DFT results

Calculations on MgHgSeTe (space group P3m1) with PET-OMat-S (machine-learned potential) yield an elastic tensor component C44 of 11.47 GPa, a Poisson's ratio (Voigt–Reuss–Hill average) of 0.342, a longitudinal wave speed cL in a polycrystal of 3.151 km/s, a transverse sound velocity vt of the polycrystalline aggregate of 1.543 km/s and a Debye temperature from elastic wave velocities of 162.2 K.
With DFT-HSE06, we obtain for monoclinic Ba3SrZn2As2Sb2 (space group Pm, monoclinic) a ΔHf of -1.03 eV/atom.
Calculations on rhombohedral Sr2TeI2 (space group R-3m, rhombohedral) with rVV10 yield a B0 of 19 GPa.
Calculations on alpha-SnS (space group Pnma, orthorhombic) with optB86b-vdW yield a computed electronic band gap of 0.78 eV. Measurements on it find a band gap of 1.07 eV.
Calculations on SrIr2As2 (space group I4/mmm) with DFT-PBEsol yield a V/N of 19.6 Å3/atom.
Calculations on monoclinic Ba6Se3Te2S (space group C2/m, monoclinic) with MACE-MPA-0 (machine-learned potential) yield a transverse sound velocity vt of the polycrystalline aggregate of 2.117 km/s and a Debye temperature from elastic wave velocities of 206.5 K.
Calculations on θ-Al2O3 (+2.4% [100] uniaxial strain) with DFT-r2SCAN yield a longest Al bond length in the first coordination shell of 1.992 Å and a mean transverse strain ε_trans of -0.643 %.
With DFT-PBEsol, we obtain for ScGaAl2N4 (space group P3m1) a static dielectric constant ε0 of 10.7.
Calculations on orthorhombic CsNa2Bi (space group Pmmn, orthorhombic) with PET-OMAD-S (machine-learned potential) yield a lowest ω_opt(Γ) (< 0 if imaginary) of 37.41 1/cm.
Calculations on ZnGa2SiAs4 (space group I-42m) (+2% biaxial strain in the (100) plane) with OFR2 yield a computed minimum direct energy gap of 0.792 eV.
Calculations on cubic MnCo2Sn (space group Fm-3m, cubic) (+3.38% [110]/[001] shear strain) with DFT-r2SCAN yield a D(E) averaged from about 0.2 eV below to about 0.2 eV above EF of 0.435 states/eV per atom, an average Fermi velocity of 4.827 10⁵ m/s, a spin polarization near the Fermi level of 18.17 %, a highest spin magnetic moment among all atomic sites of 3.456 μB, a total energy per atom referenced to zero strain of 5.650 meV per atom and a shear stress component of 4.137 GPa. In experiments on unstrained MnCo2Sn (L2_1, Fm-3m), the ordered moment is 3.6 μB (for Mn).
Calculations on hexagonal ZnMoN2 (space group P63mc, hexagonal) (under biaxial strain of +2% in the (10-10) plane) with DFT-r2SCAN yield a c of 11.64 Å, a density of 7.276 g/cm3, a mean nearest-neighbor separation of 2.011 Å, a shortest bond length from Zn to its first coordination sphere of 1.917 Å, a longest Zn bond length in the first coordination shell of 2.160 Å and an ε⊥ (normal to the (10-10) plane) of -1.077 %.